[r2SCAN+rVV10] otherwise H-passivated (110) surface of Ge, band of the bend of GeH bonded to four Ge (2 modes per cell) at the reacting site after the step GeH3* → GeH* + H2(g) (at two bonded surface atoms (Ge-GeH3 and Ge-H)), cell area 1.4 nm² (remark: not checked against measurements; this method's intensities are noisy on Si and Ge, and weak ones by twofold or more; the product may have lower forms): infrared intensity (per cell, field normal to the surface) = 1.2 km/mol
[r2SCAN+rVV10] H-passivated Si(100)-2×1 surface made up of H–Si–Si–H dimers, band of the twist of CH2 bonded to C and Si (mixed with the rock of CH3 bonded to C; the higher in wavenumber of 2 such; one mode per cell) at the reacting site after the step Si-H* + Si(nPr)(OMe)3 → Si-Si(nPr)(OMe)2* + MeOH, cell area 1.2 nm² (remark: not checked against measurements; this method's intensities are noisy on Si and Ge, and weak ones by twofold or more; the product may have lower forms): infrared intensity (per cell, field normal to the surface) = 1.0 km/mol
[rev-vdW-DF2] α-cristobalite SiO2(101) with 4.9 single silanols per nm², band of the bend of OH bonded to Hf (mixed with the torsion of OH bonded to Si; Hf-O stretch of OH bonded to Hf; one mode per cell) at the reacting site after the step Hf-O-H* + ZrCl4 → Hf-O-ZrCl3* + HCl (earlier: HfCl4 binds at O-H and loses Cl as HCl, then H2O replaces the grafted group's Cl with OH, releasing HCl (three times)), 1.6 nm² cell (remark: not checked against measurements; the product may have lower forms): infrared intensity (per cell, field normal to the surface) = 6.1 km/mol
[PBEsol] (0001)-oriented β-Si3N4 with 6.0 NH2 and 6.0 NH surface species per nm², band of the antisymmetric N-H stretch of weakly hydrogen-bonded NH2 bonded to Si (3 modes per cell) at the reacting site before the step N-H* + HfCp(NMe2)3 → N-Hf(C5H5)(NMe2)2* + HNMe2, cell area 1.5 nm² (remark: not checked against measurements; rough, from few k-points): infrared intensity (per cell, summed over both in-plane directions) = 110 km/mol
[rev-vdW-DF2] hydroxylated m-HfO2(001) with 7.6 bridging OH/nm², band of the bend of OH bonded to two Hf (the highest in wavenumber of 3 such; 2 modes per cell) at the reacting site before the step O-H* + SiMe3(NMe2) → O-SiMe3* + HNMe2, cell area 1.1 nm² (remark: not checked against measurements): infrared intensity (per cell, field normal to the surface) = 1.2 km/mol
[r2SCAN+rVV10] clean Si0.25Ge0.75(001)-2×1, band of the antisymmetric deformation of SiH3 bonded to Si (mixed with the scissor of SiH2 bonded to two Si; 3 modes per cell) at the reacting site after the step Si2H6(g) → Si2H5* + H* (at the two atoms of one dimer (bare Si and bare Si)), 2.5 nm² cell (remark: not checked against measurements; this method's intensities are noisy on Si and Ge, and weak ones by twofold or more; the product may have lower forms): infrared intensity (per cell, field normal to the surface) = 65 km/mol
[PBEsol] hydroxyl-covered (0001) face of alpha-Al2O3 with 15.3 bridged OH groups/nm², band of the rock of CH3 bonded to C (the higher in wavenumber of 2 such; 3 modes per cell) at the reacting site after the step O-H* + Hf(MeCp)2Me(OMe) → O-Hf(MeCp)2(OMe)* + CH4, cell area 1.4 nm² (remark: not checked against measurements; the product may have lower forms): infrared intensity (per cell, field normal to the surface) = 18 km/mol
[rev-vdW-DF2] AlN(10-10) slab with a single H adsorbed on every top-layer N and a single NH2 on every top-layer Al, band of the bend of NH bonded to three Al (2 modes per cell) at the reacting site after the step N-H* + Hf(NEtMe)4 → N-Hf(NEtMe)3* + HNEtMe, cell area 0.9 nm² (remark: not checked against measurements; the product may have lower forms): infrared intensity (per cell, field normal to the surface) = 0.7 km/mol